Simulation summary

crystal, symmetry, case, method, remark, result
trigonal hafnium zirconium tantalum nitride (HfZr₂TaN₄), P3m1, "V_Ta⁰ defect, 32-atom cell", optB88-vdW, -, density of states N(E) averaged over approximately E_F ± 0.4 eV 0.315 states/eV per atom
L-Mg₂NF(110) surface, -, 7.4 Å film, HSEsol, -, calculated min. direct gap 1.694 eV
monoclinic lanthanum cobalt carbide (LaCoC₂), Cc, "(010) surface, 10.8 Å film", r2SCAN meta-GGA, -, average distance from each atom to its closest neighbor 1.820 Å; film thickness measured between the outermost atomic centers 9.228 Å; shortest interatomic distance d_min 1.339 Å
monoclinic potassium lithium cadmium oxide (KLiCdO₂), C2/m, -, HSE06 hybrid DFT, -, bulk modulus B_0 54 GPa
tetragonal Sr₂Sb₂Te(101) surface, I4/mmm, 8.3 Å film, r²SCAN+SOC, -, ionization potential (IP) 2.75 eV
monoclinic sodium lithium ruthenium oxide (Na₃Li₂RuO₄), C2, -, DFT (PBEsol), doubtful: the cell and its end members may not have kept one structure, excess enthalpy over a mechanical mixture of C2/m Li₅RuO₄ and C2/m Na₅RuO₄ 60.34 meV per atom
tetragonal rubidium gold iodide (Rb₃AuI₂), I4/mmm, "(100) surface, 10.2 Å film", DFT (PBEsol), -, electron affinity (EA) 2.05 eV
orthorhombic HgCs₂ClBr₃, Immm, -, DFT (PBEsol), -, "speed of sound (shear waves, polycrystal) 1.060 km/s; Debye temperature from elastic wave velocities 106.1 K"